1. As1 Na2 Sb1 Se4 (P1, #1): DD-RSH-CAM with spin-orbit coupling theoretical bandgap difference (lowest direct − fundamental, DD-RSH-CAM) 0.00 eV
2. Ba1 I1 O2 Sb1 (Cmcm, #63): r2SCAN+rVV10 orientation-averaged dn/dp 24.96 10⁻³ per GPa, max. stress optical coefficient (SOC) 19.85 per TPa, maximum acousto-optic figure of merit M2 for longitudinal waves 42.5 10⁻¹⁵ s³/kg, maximum n⁷p²/(ρv) for Brillouin scattering 587.8 10⁻⁹ m² s/kg
3. ordered GaPSe0.75S3.25 (P1, #1): r2SCAN+rVV10 volume per atom 23.8 Å^3/atom
4. CaAlSi (P63/mmc): r2SCAN+rVV10 volume per atom 22.2 Å^3/atom